C/Ir(111) (fcc Ir) at 7.8 C atoms/nm² after random deposition and annealing (averaged over 2 independent structures, in-plane cell area 102 Å²) was studied in PBEsol + Boltzmann transport (remark: the same calculation in r2SCAN missed its lab check), where its 1 − p, with p the Fuchs specularity parameter (0 for specular reflection) equals 0.831 and its slope of film resistivity versus inverse thickness per surface, thick-film limit equals 4.88 μΩ cm nm.
a rough surface formed by placing 0.25 ML of RhAl atoms on randomly chosen lattice sites atop CsCl-structure RhAl(110) (averaged over 2 independent structures, in-plane cell area 100 Å²) was studied in LAK + Boltzmann transport (remark: the same calculation in r2SCAN missed its lab check on pure metals; a wider cell would probably scatter more), where its 1 − p, with p the Fuchs specularity parameter (0 for specular reflection) equals 0.447, its excess resistivity × film thickness per surface, thick-film limit, mean over current directions equals 13.11 μΩ cm nm, its dρ/d(1/t) per surface in the thick-film limit, J ∥ [001] equals 16.29 μΩ cm nm and its dρ/d(1/t) per surface in the thick-film limit, J ∥ [1-10] equals 10.00 μΩ cm nm.
Within LAK + Boltzmann transport, single F atom adsorbed on the fcc Cu(100) surface in each periodic cell (surface cell area 102 Å²) (remark: the same calculation in r2SCAN missed its lab check) is found to have a 1 − p, with p the Fuchs specularity parameter (0 for specular reflection) of 0.168, a slope of film resistivity versus inverse thickness per surface, thick-film limit of 1.91 μΩ cm nm, a diffuse scattering cross section per defect of 16.4 Å² and an increase in ρt over the clean surface, normalized to 1 defect per nm² of 1.87 μΩ cm nm.
Cl-adsorbed NiSi(010) surface in the MnP structure, 1 Cl atom per cell (surface cell area 114 Å²) was studied in LAK + Boltzmann transport (remark: the same calculation in r2SCAN missed its lab check on pure metals), where its 1 − p, with p the Fuchs specularity parameter (0 for specular reflection) equals 0.584, its excess resistivity × film thickness per surface, thick-film limit, mean over current directions equals 12.70 μΩ cm nm, its dρ/d(1/t) per surface in the thick-film limit, J ∥ [100] equals 9.19 μΩ cm nm, its dρ/d(1/t) per surface in the thick-film limit, J ∥ [001] equals 16.21 μΩ cm nm, its diffuse scattering cross section per defect equals 21.0 Å² and its increase in ρt over the clean surface, normalized to 1 defect per nm² equals 4.57 μΩ cm nm.
Within LAK + Boltzmann transport, Si-terminated fluorite CoSi2(111) with a flat, clean surface (as-cut spacing of 0.77 Å from the top layer to the (Co) layer below, primitive surface cell) (remark: the same calculation in r2SCAN missed its lab check on pure metals) is found to have a 1 − p, with p the Fuchs specularity parameter (0 for specular reflection) of 0.293, a slope of film resistivity versus inverse thickness per surface, thick-film limit of 5.57 μΩ cm nm, a pre-relaxation diffuseness 1 - p of electron scattering (0 if perfectly specular) of 0.297 and a dρ/d(1/t) per surface in the thick-film limit for specularity parameter p = 0 of 19.05 μΩ cm nm.
D513 Cu2Al3(11-20) with 7.8 O atoms per nm², deposited at random and annealed (averaged over 2 independent structures, in-plane cell area 142 Å²) was studied in r²SCAN + Boltzmann transport (remark: this method missed its lab check on pure metals; a wider cell would probably scatter more), where its 1 − p, with p the Fuchs specularity parameter (0 for specular reflection) equals 0.709, its excess resistivity × film thickness per surface, thick-film limit, mean over current directions equals 20.15 μΩ cm nm, its dρ/d(1/t) per surface in the thick-film limit, J ∥ [0001] equals 23.76 μΩ cm nm and its dρ/d(1/t) per surface in the thick-film limit, J ∥ [1-100] equals 16.54 μΩ cm nm.
hcp Ru(11-20) roughened by a half-monolayer strip of its own atoms between two straight steps (steps about 14.1 Å apart, 120 Å² surface cell) was studied in r²SCAN + Boltzmann transport (remark: this method missed its lab check), where its 1 − p, with p the Fuchs specularity parameter (0 for specular reflection) equals 0.798, its excess resistivity × film thickness per surface, thick-film limit, mean over current directions equals 6.14 μΩ cm nm, its product of film thickness and extra resistivity from each surface of a thick film, in the [0001] direction along the step edges equals 3.06 μΩ cm nm and its size-effect resistivity increase × thickness for one surface (thick film, J ∥ [1-100], J ⊥ steps) equals 9.21 μΩ cm nm.
bcc Mo(100) roughened by a two-layer-high mound of about one monolayer of its own atoms (surface cell area 159 Å²) was studied in PBEsol + Boltzmann transport (remark: the same calculation in r2SCAN missed its lab check; the bare face reconstructs in this cell), where its 1 − p, with p the Fuchs specularity parameter (0 for specular reflection) equals 0.887 and its slope of film resistivity versus inverse thickness per surface, thick-film limit equals 10.87 μΩ cm nm.
I4/mmm Pt2Si(112) roughened by a half-monolayer strip of its own atoms between two straight steps (steps about 11.2 Å apart, 91 Å² surface cell) was studied in PBEsol + spin-orbit coupling + Boltzmann transport (remark: the same calculation in r2SCAN missed its lab check on pure metals), where its 1 − p, with p the Fuchs specularity parameter (0 for specular reflection) equals 0.890, its excess resistivity × film thickness per surface, thick-film limit, mean over current directions equals 27.71 μΩ cm nm, its product of film thickness and extra resistivity from each surface of a thick film, in the [11-1] direction along the step edges equals 21.66 μΩ cm nm and its size-effect resistivity increase × thickness for one surface (thick film, J ∥ [1-10], J ⊥ steps) equals 33.75 μΩ cm nm.
fcc Rh(111) under a thin melt-quenched TaN layer (layer of 44 atoms per nm², mean of 2 samples, 100 Å² surface cell) was studied in LAK + Boltzmann transport (remark: the same calculation in r2SCAN missed its lab check; a learned potential made the layer), where its 1 − p, with p the Fuchs specularity parameter (0 for specular reflection) equals 0.859 and its slope of film resistivity versus inverse thickness per surface, thick-film limit equals 4.45 μΩ cm nm.
bcc W(100) with one adsorbed S atom per cell (161 Å² surface cell) was studied in PBEsol + spin-orbit coupling + Boltzmann transport (remark: the same calculation in r2SCAN missed its lab check; the bare face reconstructs in this cell), where its 1 − p, with p the Fuchs specularity parameter (0 for specular reflection) equals 0.578, its slope of film resistivity versus inverse thickness per surface, thick-film limit equals 11.69 μΩ cm nm, its diffuse scattering cross section per defect equals 25.0 Å² and its increase in ρt over the clean surface, normalized to 1 defect per nm² equals 5.05 μΩ cm nm.
Within r²SCAN + Boltzmann transport, Al-terminated θ-CuAl2(110) roughened by 0.25 monolayer of its own atoms on random lattice sites (mean of 2 samples, cut with its top layer 1.35 Å above the next (Al) layer, termination variant 1, 163 Å² surface cell) (remark: this method missed its lab check on pure metals) is found to have a 1 − p, with p the Fuchs specularity parameter (0 for specular reflection) of 0.843, an excess resistivity × film thickness per surface, thick-film limit, mean over current directions of 11.04 μΩ cm nm, a dρ/d(1/t) per surface in the thick-film limit, J ∥ [001] of 10.28 μΩ cm nm and a dρ/d(1/t) per surface in the thick-film limit, J ∥ [1-10] of 11.81 μΩ cm nm.
Within PBEsol + Boltzmann transport, CsCl-type IrAl(110) roughened by 0.5 monolayer of its own atoms on random lattice sites (mean of 2 samples, 101 Å² surface cell) (remark: the same calculation in r2SCAN missed its lab check on pure metals; a wider cell would probably scatter more) is found to have a 1 − p, with p the Fuchs specularity parameter (0 for specular reflection) of 0.487, an excess resistivity × film thickness per surface, thick-film limit, mean over current directions of 19.90 μΩ cm nm, a dρ/d(1/t) per surface in the thick-film limit, J ∥ [001] of 18.97 μΩ cm nm and a dρ/d(1/t) per surface in the thick-film limit, J ∥ [1-10] of 20.76 μΩ cm nm.
Within r²SCAN + Boltzmann transport, Mo/Si-terminated β-W-type (A15) Mo3Si(100) at a coverage of one F adatom per cell (surface cell area 95 Å²) (remark: this method missed its lab check on pure metals) is found to have a 1 − p, with p the Fuchs specularity parameter (0 for specular reflection) of 0.325, an excess resistivity × film thickness per surface, thick-film limit, mean over current directions of 6.48 μΩ cm nm, a product of film thickness and extra resistivity from each surface of a thick film, along the less resistive of two surface axes at right angles of 6.35 μΩ cm nm, a Δρ·d per surface (thick-film limit, current along the higher-resistivity of two orthogonal in-plane axes) of 6.60 μΩ cm nm, a diffuse scattering cross section per defect of 20.7 Å² and an increase in ρt over the clean surface, normalized to 1 defect per nm² of 4.13 μΩ cm nm.
CsCl-type ScAl(110) roughened by a half-monolayer strip of its own atoms between two straight steps (step edges separated by terraces of approximately 14.3 Å, cell area in the surface plane 96 Å²) was studied in r²SCAN + Boltzmann transport (remark: this method missed its lab check on pure metals; the bare face reconstructs in a wider cell), where its 1 − p, with p the Fuchs specularity parameter (0 for specular reflection) equals 0.380, its excess resistivity × film thickness per surface, thick-film limit, mean over current directions equals 14.34 μΩ cm nm, its product of film thickness and extra resistivity from each surface of a thick film, in the [001] direction along the step edges equals 4.47 μΩ cm nm and its size-effect resistivity increase × thickness for one surface (thick film, J ∥ [1-10], J ⊥ steps) equals 23.73 μΩ cm nm.
Within LAK + Boltzmann transport, atomic oxygen on the aluminum-terminated (100) facet of RuAl in the CsCl structure (one adatom per cell) (surface cell area 142 Å²) (remark: the same calculation in r2SCAN missed its lab check on pure metals; a wider cell would probably scatter more) is found to have a 1 − p, with p the Fuchs specularity parameter (0 for specular reflection) of 0.174, a slope of film resistivity versus inverse thickness per surface, thick-film limit of 1.43 μΩ cm nm, a diffuse scattering cross section per defect of 22.8 Å² and an increase in ρt over the clean surface, normalized to 1 defect per nm² of 1.87 μΩ cm nm.
atomic sulfur on the aluminum-terminated (100) facet of NiAl in the CsCl structure (one adatom per cell) (surface cell area 131 Å²) was studied in LAK + Boltzmann transport (remark: the same calculation in r2SCAN missed its lab check on pure metals), where its 1 − p, with p the Fuchs specularity parameter (0 for specular reflection) equals 0.186, its slope of film resistivity versus inverse thickness per surface, thick-film limit equals 2.10 μΩ cm nm, its diffuse scattering cross section per defect equals 21.6 Å² and its increase in ρt over the clean surface, normalized to 1 defect per nm² equals 2.44 μΩ cm nm.